DFT results

Q: What does DFT-r2SCAN give for a (0001)-oriented Mo₁₄Rb₄N₂₁ surface (P6̄)?
A: The surface energy is 0.58 J/m^2.

Task: estimate the the study of doping limits (r²SCAN, against HSE06's band edges) result for wurtzite beryllium telluride.
Answer: p-type pinning energy relative to the VBM -1.03 eV and n-type doping limit below the CBM 0.99 eV

Task: estimate the r²SCAN+rVV10 result for ordered Ga₀.₅Al₀.₅GeTe₀.₅Se₀.₅ (R3m).
Answer: V/N 25.9 Å³ per atom

Task: estimate the r²SCAN+rVV10 result for a neutral Te vacancy in Ba6Ca2As2Te5 (R-3m).
Answer: total magnetic moment change ΔM upon vacancy formation 1.01 μB

Task: estimate the DFT-r2SCAN result for a neutral N-site vacancy in HfBaN₂ (P4/nmm).
Answer: total magnetic moment change ΔM upon vacancy formation 0.00 μB

Q: What does DFT-r2SCAN give for Zn₂Au₃Y (Pmmn)?
A: The K_0 is 113 GPa.

Task: estimate the r²SCAN+rVV10, against HSE06's band edges result for the H interstitial in chalcopyrite lithium indium telluride.
Answer: donor ionisation energy (E_C − E_D) 1.00 eV, acceptor level position above E_v 1.31 eV, trap depth of the deepest defect level, relative to the nearest band edge 1.00 eV and defect formation energy of interstitial hydrogen in the +1 charge state for E_F at the top of the valence band 0.76 eV

Task: estimate the DFT-r2SCAN result for Ir2Ge5 (C2/c).
Answer: ρ_calc 10.50 g cm⁻³, decomposition energy ΔE_d (compound minus competing phases) 80 meV/atom, E_coh per atom 4.95 eV per atom and Fermi-level density of states 0.31 per eV per atom

Q: What does DFT-r2SCAN give for Rb3Sc8S12 (P2/m)?
A: The E_f is -2.07 eV per atom.

Task: estimate the DFT-HSE06 result for Ti3WSb2O12 (R-3c).
Answer: V/N 14.8 Å³ per atom

Q: What does HSE06, as a correction to r²SCAN+rVV10 give for a (100)-oriented InClF₂ surface (P1̄)?
A: The E_vac − E_VBM (HSE06) is 9.42 eV and the HSE06 electron affinity is 4.34 eV.

Task: estimate the r²SCANh result for WTi₁₅O₃₂ (Fmmm) (ISPIN = 1).
Answer: V/N 10.4 Å³ per atom

Task: estimate the r²SCAN+U result for tungsten(VI) oxide (WO₃) (R3).
Answer: E_f -2.17 eV per atom
Experimentally, WO3 (P21/c) has a formation enthalpy of -838.6 kJ/mol (298 K).

Task: estimate the DFT-r2SCAN result for a neutral Al-site vacancy in Al₈HfC₇ (R3m) (μ_Al at the Al-rich limit).
Answer: energy of formation -0.59 eV

Task: estimate the DFT-r2SCAN result for SnFe₁₆Sr₁₆Ba₇N₃₂ (P1).
Answer: E_f -0.63 eV per atom

Task: estimate the DFT-r2SCAN result for V₆SnO₁₂ (R3̄).
Answer: E_f -2.48 eV per atom

Q: What does DFT-r2SCAN give for CmB₆ (Pm3̄m)?
A: The shear modulus of elasticity is 110 GPa and the E-modulus is 275 GPa.

Q: What does r²SCAN, for its lowest face give for Zr₅YN₈ (I4̄)?
A: The surface energy is 1.41 J/m^2.

Q: What does DFT-HSE06 give for Li4HfZrO6 (C2)?
A: The computed minimum vertical gap between the valence and conduction bands is 5.83 eV, the computed band gap with SOC is 5.79 eV, the ρ_calc is 5.42 g cm⁻³ and the decomposition energy ΔE_d (compound minus competing phases) is 7 meV/atom.

Task: estimate the a learned potential, on a structure that the potential relaxed and DFT didn't result for Sc₅Lu₅NaPO₁₈ (Pmc2₁).
Answer: equilibrium volume V_0 from ML force field relaxation only (no DFT relaxation) 12.47 Å³ per atom, ΔE_f with both energy and relaxation from an ML potential instead of DFT -3.604 eV per atom and ML-potential decomposition energy (negative if stable, structure relaxed by the potential and not by DFT) 176 meV/atom

Q: What does r²SCAN+rVV10 give for a (0001)-oriented La₄KTe₅ surface (R3̄m)?
A: The surface energy is 0.49 J/m^2.

Task: estimate the DFT-r2SCAN result for the H interstitial in Nb₆Sc₃C₈ (P3̄1m).
Answer: binding energy of a single interstitial H atom 1.37 eV, volume occupied by a single inserted H atom -0.6 Å^3 and total magnetic moment of the cell with one extra H atom relative to the pristine cell 0.00 μB

Q: What does band alignment in G0W0 (on r²SCAN's bands) give for the (001) facet of yttrium oxycarbonate (Y₂O₂(CO₃)) (C2/c)?
A: The E_vac − E_VBM (G0W0, lowest-energy surface) is 7.94 eV and the one-shot GW electron affinity at the most stable facet is 0.88 eV.

Q: What does r²SCAN+U give for WK₃O₅ (P4/nmm)?
A: The ρ_calc is 3.45 g cm⁻³ and the decomposition energy ΔE_d (compound minus competing phases) is 96 meV/atom.

Q: What does DFT-r2SCAN give for Re₂W₅Ge₂ (I4/mmm)?
A: The total magnetic moment per atom is 0.00 μB per atom.

Task: estimate the DFT-r2SCAN result for LiSiON (Pca21).
Answer: electronic dielectric permittivity ε_el (r2SCAN meta-GGA) 3.19

Task: estimate the DFT-r2SCAN result for sodium metazirconate (Na₂ZrO₃) (C2/m).
Answer: V/N 12.4 Å³ per atom

Task: estimate the r²SCAN+rVV10 result for Hf₂CsGe₂S₂ (I4/mmm).
Answer: decomposition energy ΔE_d (compound minus competing phases) 172 meV/atom and Fermi-level density of states 0.35 per eV per atom

Task: estimate the DFT-r2SCAN result for a (010)-oriented ZnBa₃O surface (Cmcm) (remark: on (010), N next to Ba, H to Ba and O).
Answer: kinetic barrier to dissociation of surface-bound NH₃ with the r2SCAN meta-GGA 0.48 eV and r2SCAN transition-state energy for NH₃ dissociation -0.03 eV

Q: What does DFT-r2SCAN give for EuLiN (P4₂/mmc)?
A: The total magnetic moment per atom is 2.33 μB per atom.

Task: estimate the HSE06+D3 result for B₃As₂P (Cmc2₁).
Answer: total magnetic moment per atom 0.00 μB per atom

Task: estimate the DFT-r2SCAN result for Zr₄Y₂C₃N₃ (P2₁/m).
Answer: shear modulus of elasticity 159 GPa and E-modulus 380 GPa